Simulation summary

Within r²SCAN, AuSc₃O (I4/mcm) is found to have a modulus of rigidity (G) of 72 GPa and a Young's modulus of 180 GPa.

the AlCuTeS(101) surface (I2₁2₁2₁) was studied in r²SCAN, where its specific surface energy equals 0.3 J/m2.